DFT results

- Ni2Ge [P-62m]: GGA-PBEsol D(E) averaged from about 0.2 eV below to about 0.2 eV above E_F 0.392 states/eV per atom
- Ni2Pt5 [No. 139]: MS-PBEl D(E) averaged from about 0.2 eV below to about 0.2 eV above E_F 1.329 states/eV per atom, spin polarization near E_F -6.15 %, largest single-site spin moment (m_max) 0.796 μB
- Co4FeRu [No. 47]: GGA-PBEsol D(E) averaged from about 0.2 eV below to about 0.2 eV above E_F 1.473 states/eV per atom, spin polarization near E_F -19.87 %, largest single-site spin moment (m_max) 2.458 μB, atomic orbital magnetic moment (most magnetic element) 0.061 μB
- NiUP2 [No. 129]: AM05 D(E) averaged from about 0.2 eV below to about 0.2 eV above E_F 1.334 states/eV per atom, spin polarization near E_F 64.25 %, largest single-site spin moment (m_max) 1.071 μB
- Hf4MgN5 [No. 87], uniaxial [001] strain of +0.75%: MS0 D(E) averaged from about 0.2 eV below to about 0.2 eV above E_F 0.201 states/eV per atom
- cubic perovskite OsKO3: GGA-PBEsol D(E) averaged from about 0.2 eV below to about 0.2 eV above E_F 0.570 states/eV per atom, G_H 113.1 GPa, isotropic Young's modulus in the Voigt–Reuss–Hill (VRH) scheme 289.0 GPa, single-crystal elastic constant C11 416.0 GPa, single-crystal elastic constant C12 117.6 GPa, single-crystal elastic constant C44 93.82 GPa
- In5PSb4 [No. 65], pressurized to 3 GPa: MS-PBEl D(E) averaged from about 0.2 eV below to about 0.2 eV above E_F 0.464 states/eV per atom
- MgHf3N4 [I4/mmm], +0.75% uniaxial strain along [001]: mBEEF D(E) averaged from about 0.2 eV below to about 0.2 eV above E_F 0.191 states/eV per atom, energy relative to the unstrained structure 0.995 meV per atom, σ (uniaxial, tension positive) 3.490 GPa